the reaction MoCp2Cl2(g) + 2 Al(CH3)3(g) → Mo(s) + 2 Al(CH3)2Cl(g) + 2 CpH(g) + 1/2 CH3CCH(g) + 1/2 CH4(g) / r2SCAN+rVV10//rev-vdW-DF2 (remark: this method missed its lab check, putting depositions too far uphill) / reaction energy without zero-point or thermal corrections: 0.11 eV / Gibbs free energy change at 200 °C for gaseous reactants and products each at 1 bar: -1.51 eV / Gibbs free energy change at 300 °C for gaseous reactants and products each at 1 bar: -1.82 eV / Gibbs free energy change at 400 °C for gaseous reactants and products each at 1 bar: -2.13 eV